Calculated properties

crystal; case; functional; remark; result
gaseous MoCp2(OMe)2; name: bis(cyclopentadienyl)dimethoxomolybdenum; ωB97M-V//ωB97X-D3(BJ); -; singlet–triplet splitting ΔEST (triplet minus singlet, no ZPE) 0.49 eV
wurtzite-type GaN with scandium substituted on 16.7% of the cation sites; stress-free, one quasi-random Ga40Sc8N48 cell, single domain; HSE; not checked against measurements; "stiffness matrix element C11 323 GPa; stiffness matrix element C12 137 GPa; stiffness matrix element C13 113 GPa; stiffness matrix element C33 312 GPa; stiffness matrix element C44 88 GPa"
hydrogenated amorphous silicon carbonitride (SiCN:H) with 39% H (modelled as Si36N22C28H54); reaction Si-H + H2O → Si-OH + H2 of one molecule with one Si-H bond, at one 1.49 Å bond picked for a low transition state, with the attacked Si bonded to 1 H, 2 N and 1 C, and the leaving H to 1 Si; PBE0-D3(BJ) on r2SCAN+rVV10 geometries; "barely checked against measurements; the glass is a bond-switching model; other bonds change too; probably about 0.2 eV too low, to judge by coupled cluster on molecules"; "transition state energy ETS (referenced to the free gas and pristine glass) 1.29 eV; ΔE‡ relative to the molecule's lowest minimum beside the bond 1.67 eV"
amorphous In-Ga-O with In:Ga = 1:5; "H atom (neighbours Ga at 1.63 Å (which has 3 O), Ga at 1.75 Å (4 O); nearest O at 2.43 and 2.67 Å) at an O vacancy holding one H (charge +1; as H on metal; the missing O was bonded to 3 Ga; nearest metals Ga at 1.8 Å, Ga at 1.8 Å, Ga at 2.2 Å, Ga at 3.5 Å and Ga at 3.9 Å)"; HSE06 on r2SCAN geometries; "such values missed their lab check, which had only other elements; a learned potential made the glass"; "²H NMR quadrupolar coupling parameter C_Q 0.076 MHz; asymmetry parameter η of the electric field gradient tensor 0.42"
ZrCl2(NH2)⁻ + NH2 channel of dissociative attachment to ZrCl2(NH2)2 in the gas phase; -; B2GP-PLYP-D3(BJ)//ωB97X-D3(BJ); not checked against measurements; minimum energy thermochemically required for the reaction at 0 K 3.35 eV
otherwise H-covered GaN(0001), with one Si atom in the nearest like top site that isn't bonded to the site; reaction CH3* + H* → CH4(g) (recombinative desorption) at two neighbouring top atoms (Ga-CH3 and Ga-H), H on three top atoms in four, 1.05 nm² cell; r2SCAN+rVV10; not checked against measurements; reaction energy to the adsorbed products, before desorption 2.21 eV
an isolated pair of neutral Rh and Cs atoms; lowest electronic state found, positive if the Cs end is positive; scalar-relativistic r2SCAN; -; "net electric dipole at a pair distance of 1.4 Å -0.83 D; net electric dipole at a pair distance of 1.5 Å -0.66 D; net electric dipole at a pair distance of 1.6 Å -0.31 D; net electric dipole at a pair distance of 1.8 Å 0.71 D; net electric dipole at a pair distance of 2 Å 1.88 D; net electric dipole at a pair distance of 2.2 Å 3.03 D"
the gas-phase dissociative ionization e⁻ + AsH2Et → AsH2 + C2H5⁺ + 2 e⁻; -; ωB97M-V//ωB97X-D3(BJ); not checked against measurements; minimum energy thermochemically required for the reaction at 0 K 10.54 eV
a-InGaZnO4 (low density, 5.53 g/cc); "O atom (bonded to 1 In and 2 Ga; 2.82 Å from the defect) at interstitial H (charge +1; as a hydroxyl; nearest metals Ga at 2.3 Å, Zn at 2.6 Å, Zn at 2.7 Å, Ga at 2.9 Å and In at 3.1 Å)"; HSE06 on r2SCAN geometries; "such values missed their lab check; a learned potential made the glass"; C_Q(¹⁷O) 3.72 MHz
gas-phase reaction Mo(cyclo[CH2CHCHCHCHCHCH])(CO)2 + cyclo[NHSiH2NHSiH2] → MoH(cyclo[CH2CHCHCHCHCHCH])(cyclo[NSiH2NHSiH2])(CO)2; "second reactant: a molecular model of a silazane ring of two Si; surface modeled: silicon nitride"; ωB97M-V//ωB97X-D3(BJ); -; "transmission coefficient κ (Eckart tunneling, highest TS, 100 °C) 1.5; transmission coefficient κ (Eckart tunneling, highest TS, 200 °C) 1.3; transmission coefficient κ (Eckart tunneling, highest TS, 300 °C) 1.2; transmission coefficient κ (Eckart tunneling, highest TS, 400 °C) 1.2"
gas-phase dissociative ionization e⁻ + ZrCl3(NMe2) → ZrCl3⁺ + NMe2 + 2 e⁻; -; PBE0-D3(BJ)//ωB97X-D3(BJ); not checked against measurements; minimum energy thermochemically required for the reaction at 0 K 11.58 eV
amorphous Ga-Zn oxide (Ga:Zn = 2:1); "Zn atom (bonded to 4 O; 3.00 Å from the defect) at an O vacancy holding one H (charge -1; as H on metal; the missing O was bonded to 3 Ga; nearest metals Ga at 1.8 Å, Ga at 2.4 Å, Ga at 2.5 Å, Ga at 2.6 Å and Zn at 3.0 Å)"; HSE06 on r2SCAN geometries; "such values missed their lab check; a learned potential made the glass; metals trap two of the electrons, and in HSE06 such forms are almost never as stable as charge +1"; C_Q (e²qQ/h) of ⁶⁷Zn -17.1 MHz